GGA-PBEsol gives a neutral aluminum-on-antimony antisite (Al_Sb) (site 2 of 3) in In2Al4As3Sb3 (space group P3m1) (48 atoms per supercell) a calculated gap between the highest occupied and lowest unoccupied levels of 0.000 eV.
HSE gives Cd substituting for Ta in TaAs (space group I41md) (1 in 18) a calculated gap between the highest occupied and lowest unoccupied levels of 0.000 eV.
r²SCAN+D3(BJ) predicts that a silicon-on-ruthenium substitution (Si_Ru) in B20 RuGe (space group P213) (site fraction 1/16) has a calculated gap between the highest occupied and lowest unoccupied levels of 0.000 eV.
r²SCAN predicts that Zn substituting for Ga (site 2 of 2) in In2Ga2P3Sb (space group P1) (1 in 8) has a calculated gap between the highest occupied and lowest unoccupied levels of 0.000 eV.
HSE predicts that a neutral Sn vacancy (site 1 of 3) in Sn3GeSi10 (space group R3m) (42-atom cell) has a calculated gap between the highest occupied and lowest unoccupied levels of 0.000 eV.
rVV10 gives a neutral Ti-on-Sn antisite (site 2 of 2) in Ti2Sn3S10 (space group P-3m1) (45-atom cell) a calculated gap between the highest occupied and lowest unoccupied levels of 0.000 eV.
LDA predicts that RbGeO6I (space group P312) has a calculated gap between the highest occupied and lowest unoccupied levels of 1.913 eV.
r²SCAN+rVV10 predicts that Si substituting for P (site 2 of 3) in AlB6N4P3 (space group R3m) (16.7% Si) has a calculated gap between the highest occupied and lowest unoccupied levels of 0.000 eV.
GGA-PBEsol predicts that a platinum-on-indium substitution (Pt_In) in InSb (site fraction 1/16) has a calculated gap between the highest occupied and lowest unoccupied levels of 0.000 eV.
GAM gives In substituting for Mn in TlCuMnSe2 (space group I-4m2) (1 in 5) (remark: not the ground state) a calculated gap between the highest occupied and lowest unoccupied levels of 0.000 eV.
HSE gives In2AsSb (space group Pm) a calculated gap between the highest occupied and lowest unoccupied levels of 0.051 eV.
r²SCAN-L predicts that a gallium-on-calcium substitution (Ga_Ca) in CaF2 (space group Pnma) (site fraction 1/8) has a calculated gap between the highest occupied and lowest unoccupied levels of 1.279 eV.